crystal, space group, case, functional, remark, result
TaAl3, I4/mmm, "D022 structure, in shear on (010) along [100], other stresses relaxed", DFT (r2SCAN), -, interatomic distance of the Al-Al neighbours stretched most by the load at 17.5% strain in shear 3.010 Å; interatomic distance of the Al-Al neighbours stretched most by the load at 21% strain in shear 3.081 Å; interatomic distance of the Al-Al neighbours stretched most by the load at 24.5% strain in shear 3.156 Å; interatomic distance of the Al-Al neighbours stretched most by the load at 28% strain in shear 3.235 Å; interatomic distance of the Al-Al neighbours stretched most by the load at 31.5% strain in shear 3.317 Å
B20 RhSn, -, r2SCAN structure, LAK, -, "resistivity–mean free path product, constant-λ approximation 49.2 ×10⁻¹⁶ Ω m²"
amorphous phase of In-Ga-Zn-O with 2:1:1 cation stoichiometry, -, "O atom (bonded to 3 In and 1 Zn; 3.69 Å from the defect) at an O vacancy holding one H (charge +1; as H on metal; the missing O was bonded to 1 In and 2 Ga; nearest metals In at 1.9 Å, Ga at 2.4 Å, Ga at 2.7 Å, Zn at 3.2 Å and Zn at 3.3 Å)", LAK on r2SCAN geometries, "such values missed their lab check; a learned potential made the glass; the sign means little, as η is near 1", oxygen-17 quadrupolar coupling C_Q 2.55 MHz
amorphous InGaZnO4, -, "Zn atom (bonded to 4 O; 2.94 Å from the defect) at an O vacancy holding two H (charge 0; as two H on metals; the missing O was bonded to 3 In and 1 Zn; nearest metals In at 2.1 Å, In at 2.3 Å, Zn at 2.3 Å, In at 2.4 Å and Zn at 2.9 Å)", HSE06 on r2SCAN geometries, such values missed their lab check; a learned potential made the glass; includes a lasting rearrangement of the glass, ⁶⁷Zn NQCC (C_Q) 16.8 MHz
LaLuO3 (perovskite), -, "(001) film at +2% biaxial strain, space group P21/m, pseudocubic axes a ≤ b, single domain at 0 K and fixed strain", DFT-PBEsol, not checked against measurements, out-of-plane differential permittivity averaged over fields from −1 to +1 MV/cm 26.4; change in out-of-plane polarization from 0 to 1 MV/cm 2.25 μC cm⁻²; energy stored per unit volume at a through-thickness field of 1 MV/cm 1.12 J/cm³
gas-phase dissociative electron attachment e⁻ + SiCpMe3 → SiCpMe2 + CH3⁻, -, -, ωB97M-V//ωB97X-D3(BJ), not checked against measurements, thermodynamic energy threshold E_thr at 0 K 3.97 eV
bare C54-TiSi2(001) surface relative to amorphous SiO2 (OH density 4.1 nm⁻²), -, "initial uptake of bis(acetylacetonato)dicarbonylruthenium with no inhibitor, precursor at 10 Pa", transition-state theory on rev-vdW-DF2//r2SCAN+rVV10 (no better than guessing on published processes), "this method missed its lab check on sticking probabilities; first steps on ideal surfaces, not a film's selectivity; one patch of a glass that a learned potential made; the limits are for a further step that takes 1 s or no time; the slab has a lower form; this approach missed its lab check on selectivity; uptake on SiO2 is rough; uptake on TiSi2(001) may be too high", "lower limit of the base-10 logarithm of the rate of uptake on TiSi2(001) relative to that on SiO2 at 150 °C 6.8; log10 of the TiSi2(001)/SiO2 uptake rate ratio, upper limit, at 150 °C 12.8"
"Y-doped m-Hf0.5Zr0.5O2 (P21/c), 12.5 cat% Y, with 3.12% compensating O vacancies", -, "clamped to the polar phase's (111) plane at +2% biaxial strain, in its own lowest orientation, one quasi-random Hf14Zr14Y4O62 cell", HSE06 on r2SCAN+rVV10 geometries, not checked against measurements, theoretical band-gap energy (counting any defect levels) 5.17 eV
reaction Ru(MeCp)2* → Ru(MeCp)* + (MeCp)* on Ru(0001), -, -, RPBE//rev-vdW-DF2, "the saddle is mainly another motion than the bond's breaking; the reactant is unbound in this method, so this means little", "ETS − EIS, with the adsorbed reactant as initial state 1.43 eV"
the gas-phase reaction Zn(OiPr)2 + HF → ZnF(OiPr) + iPrOH, -, -, ωB97M-V//PBE0-D3(BJ), not checked against measurements; the saddle lies below the separated products; the reactants first form a complex; the barrier from the reactants' complex may be much higher, "enthalpy of activation, ΔH‡, at T = 298 K for a single step, with separated reactants as the zero of enthalpy -51.7 kJ/mol; Δ‡G (one step, 298 K, 1 bar, from separated reactants) -8 kJ/mol; Δ‡G (one step, 500 K, 1 bar, from separated reactants) 22 kJ/mol; Δ‡G (one step, 700 K, 1 bar, from separated reactants) 53 kJ/mol"
amorphous TiO2 surface with an OH density of 4.1 nm⁻², -, "reaction [C4H9S]* + Ru(EtCp)2 → EtCp* + [C4H9S]Ru(EtCp) (Ru(EtCp)2 = bis(ethylcyclopentadienyl)ruthenium) at a full inhibitor layer of butanethiol (bound by BuSH + OH* → C4H9S* + H2O; 2.7 per nm²), 1.46 nm² cell, gas at 10 Pa", transition-state theory on r2SCAN+rVV10, "not checked against measurements; from a constrained structure, not a true saddle; one patch of a glass that a learned potential made; the constraint may raise the top; the products lie above the transition state; with estimated vibrations", Arrhenius activation energy for reaction from the adsorbed state (250 °C) 1.96 eV; log10(ν / s⁻¹) of the reaction out of the adsorbed state at 250 °C 12.7; log10 of the rate constant from the adsorbed state in s⁻¹ at 250 °C -6.2; log10 of the reaction probability per surface collision at 250 °C -17.4
rock salt MgO, -, "O-site N neighboring Mg-site Na, charge +3, C1 symmetry, local vibrational mode: the 3rd highest of 3, mainly a stretch of Mg-N", DFT (r2SCAN), "its lab check passed, but had no case like this; may lie within the host's longitudinal optical band", ν_harm(¹⁵N) − ν_harm(¹⁴N) for isotopic substitution of the defect N -4.3 cm^-1
clean Si-Co-Si trilayer-terminated CoSi2(111), -, "surface Si atom (bonded to 2 Co and 2 Si, and to F of the adsorbate; level with the adsorbate-free surface's top heavy atom) beside reacted F2 (split into 2 × F (on Si)), coverage 0.91 per nm²", r2SCAN ΔSCF on r2SCAN+rVV10 geometries, "its lab check passed, but had no case like this; other products may be lower", "Si 2p3/2 BE (vs. EF, one-point calibration to experiment) 99.80 eV; Si 2p3/2 BE shift from the substrate signal 0.41 eV; Si 2p3/2 XPS shift due to initial-state effects, measured from the substrate's own peak 0.38 eV; screening component of the substrate-referenced silicon 2p3/2 binding-energy shift 0.03 eV"
Ti(CH3C(CH2)CH3)F3 adsorbed on Al-terminated γ-TiAl(110), -, -, rev-vdW-DF2, -, longest Ti–F bond in the adsorbed species 2.06 Å
bond-breaking step that turns adsorbed SiCl2I into adsorbed SiCl2 plus iodine adatom on Ni/Si-terminated NiSi(111), -, -, rev-vdW-DF2, not checked against measurements, "surface reaction energy ΔE, each adsorbate in its own cell -0.62 eV"
gaseous TaHBr4, -, -, PBE0-D3(BJ), -, molecular dipole 0.58 D; HOMO level -8.03 eV; theoretical ΔE_HOMO-LUMO 4.70 eV; zero-point vibrational correction 29.2 kJ/mol; absolute entropy at 298 K (standard state) 418 J/(mol K); harmonic vibrational frequency of the most intense IR band 269 cm^-1
gaseous Y(SiH3)3, -, name: tris(silyl)yttrium, r2SCAN-D4//ωB97X-D3(BJ), not checked against measurements, ionization energy without geometry relaxation 8.00 eV; adiabatic ionization energy (AIE) including structural rearrangement of the cation 6.24 eV; vertical EA 1.66 eV; adiabatic electron affinity (AEA) 1.85 eV; vertical detachment energy of the anion 1.90 eV
amorphous SiOCN network in which 11% of the atoms are hydrogen (simulation cell Si40O40N18C10H14), -, "one CH4 molecule, at one cell's bottleneck, in a ring of 9 Si, 2 C, 4 N and 3 O atoms, centred 1.66 Å from the nearest atom of the undisturbed glass, closest contact H to H 1.79 Å", rev-vdW-DF2 on r2SCAN+rVV10 geometries, not checked against measurements; the glass is a bond-switching model, "gas permeation barrier, taken as the maximum insertion energy along the easiest path through the glass with respect to the free gas 1.64 eV; bottleneck energy of the easiest diffusion path through the glass, relative to the most stable site 2.00 eV"
"m-ZrO2 (-111) slab in vacuum (P21/c, 6 cation layers)", -, "bare, doped with 1 Si for Zr per 44 Å² cell, dopants in the middle layers", r2SCAN+rVV10, not checked against measurements; the k-mesh can miss a band edge, ionization energy of the surface with the higher vacuum level 6.89 eV; ionization energy of the surface with the lower vacuum level 6.44 eV; χ (face with higher E_vac) 3.26 eV; EA (lower-vacuum-level face) 2.81 eV; theoretical band-gap energy (counting any surface states) 3.63 eV
fluorinated w-ZnO(10-10) (11.9 F/nm²), -, "reaction Zn(OCH3)2* → Zn vacancy + Zn(OCH3)2(g) at a top Zn atom (originally bonded to 4 F and 1 O), 1.34 nm² cell", rev-vdW-DF2//r2SCAN+rVV10, "not checked against measurements; the surface is metastable, as it has a lower form", E_des of the etch product 2.92 eV
isolated neutral In–In atom pair, -, lowest electronic state found, scalar-relativistic r2SCAN, -, E(next) − E(lowest) for the electron configurations found at R = 2 Å 0.91 eV; E(next) − E(lowest) for the electron configurations found at R = 2.2 Å 0.86 eV; E(next) − E(lowest) for the electron configurations found at R = 2.4 Å 0.57 eV; E(next) − E(lowest) for the electron configurations found at R = 2.6 Å 0.22 eV
NbI3, "P63/mcm, #193", -, RPBE//rev-vdW-DF2, not checked against measurements; has imaginary modes; open d shells are described poorly without a U, "ΔfG at T = 200 °C, harmonic, referenced to Nb(s) + I2(g) at p(I2) = 1 bar -0.138 eV per atom; ΔfG at T = 300 °C, harmonic, referenced to Nb(s) + I2(g) at p(I2) = 1 bar -0.080 eV per atom; ΔfG at T = 400 °C, harmonic, referenced to Nb(s) + I2(g) at p(I2) = 1 bar -0.023 eV per atom"
aqueous cleavage of the Si-N bond of Si(OH)2-NH in the ring Si(OH)2NH(SiH2NH) (a cluster model of silicon nitride) by F⁻, -, "3 further explicit waters, etchant at 1 mol/L, associative path", ωB97M-V/SMD//B3LYP-D4, this method missed its lab check, "relative Gibbs energy of the pre-reactive complex (25 °C, separated reactants as zero) 23.4 kJ/mol; ΔG_TS1 relative to the sum of the isolated reactants (Si–F bond making, T = 25 °C) 34.0 kJ/mol; ΔG(INT) vs. separated reactants (adduct, 25 °C) 15.0 kJ/mol; G(TS2) − ΣG(isolated reactants) for Si–N bond breaking with 2 H transfers at 25 °C 18.5 kJ/mol; Gibbs free energy of the product complex relative to the separated reactants at 25 °C -67.1 kJ/mol"
amorphous SiO2 surface with an OH density of 4.1 nm⁻², -, "reaction O-H* + MoCp2H2 → O-MoH(C5H5)2* + H2 (MoCp2H2 = bis(cyclopentadienyl)dihydridomolybdenum) at a full inhibitor layer of (dimethylamino)trimethylsilane (bound by SiMe3(NMe2) + H* → SiC3H9* + C2H7N; 2.8 per nm²), 1.45 nm² cell", HSE06-D3(BJ)//r2SCAN+rVV10, "not checked against measurements; from a constrained structure, not a true saddle; one patch of a glass that a learned potential made; the slab has a lower form", "transition-state energy relative to the separated reactants 3.22 eV; activation barrier relative to the adsorbed state 3.87 eV; transition-state destabilization by the inhibitor (positive if raised), inhibited minus uninhibited surface at their respective best sites 2.97 eV"
interstitial H in amorphous Ga2O3, -, 180-atom sample no. 4, HSE06 (relaxed in HSE06) + transition-state theory with r2SCAN prefactors, "a learned potential made the glass; the activation energy is too high, to judge by measurements", "defect diffusivity at 100 °C in charge state +1, as log10(D in cm²/s) -17.1; defect diffusivity at 200 °C in charge state +1, as log10(D in cm²/s) -14.0; defect diffusivity at 300 °C in charge state +1, as log10(D in cm²/s) -11.9; defect diffusivity at 400 °C in charge state +1, as log10(D in cm²/s) -10.5"
gaseous SiFBr2, -, name: dibromofluorosilyl radical, r2SCAN-D4//ωB97X-D3(BJ), not checked against measurements, ionization energy without geometry relaxation 9.17 eV; vertical EA 1.79 eV; adiabatic electron affinity (AEA) 2.75 eV; vertical detachment energy of the anion 3.49 eV
bond scission in Ta(HCl)(NH)Cl2* to give Ta(NH)Cl2* and HCl* on the N-terminated ε-TaN(10-11) slab, -, -, optB88-vdW//rev-vdW-DF2, the same calculation in rev-vdW-DF2 missed its lab check; a reactant or product has no intact minimum, "ETS − EIS, with the adsorbed reactant as initial state 0.60 eV"
amorphous phase of In-Ga-Zn-O with 2:1:2 cation stoichiometry, -, "Zn atom (bonded to 4 O at 1.90 to 2.10 Å), defect-free, quenched sample 3", HSE06 on r2SCAN geometries, such values missed their lab check; a learned potential made the glass, ⁶⁷Zn NQCC (C_Q) -25.2 MHz
gas-phase reaction Si(CH3)3(OCH3) + Si(NH2)4 → Si(CH3)3(NHSi(NH2)3) + CH3OH, -, second reactant: a molecular model of an amino group; surface modeled: silicon nitride, ωB97M-V//ωB97X-D3(BJ), -, "transmission coefficient κ (Eckart tunneling, highest TS, 100 °C) 1; transmission coefficient κ (Eckart tunneling, highest TS, 200 °C) 1; transmission coefficient κ (Eckart tunneling, highest TS, 300 °C) 1; transmission coefficient κ (Eckart tunneling, highest TS, 400 °C) 1"
an O vacancy with added 2 H near the interface of amorphous HfO2 on amorphous InGa3Zn2O8, -, 2.0 Å into the amorphous HfO2 from interface 1, hybrid DFT (HSE06), one site in one model; includes a wider rearrangement of the stack; a lower structure may be missing; the passivant doesn't stay bonded at the defect; not checked against measurements, "Eb (positive = bound) vs. 2 isolated interstitial H atoms 3.8 Å into a-HfO2, EF at the VBM of a-InGa3Zn2O8 -0.47 eV; Eb (positive = bound) vs. 2 isolated interstitial H atoms 3.8 Å into a-HfO2, EF at midgap of a-InGa3Zn2O8 -0.47 eV; E_bind (>0 if bound) with respect to 2 separate H_i at 3.8 Å inside a-HfO2, EF at the a-InGa3Zn2O8 conduction-band minimum -0.47 eV"
"F–Cs pair (neutral atoms, isolated)", -, "lowest electronic state found, relative to the separate atoms", scalar-relativistic r2SCAN, not checked against measurements, interatomic potential at 1.8 Å -3.005 eV; interatomic potential at 2 Å -4.664 eV
gaseous RhBr, -, -, PBE0-D3(BJ), spin-orbit coupling is treated only roughly, d_Rh-Br (central atom-ligand bond) 2.385 Å; IAO atomic charge at the Rh centre 0.51 e; Bader charge of the central Rh atom 0.49 e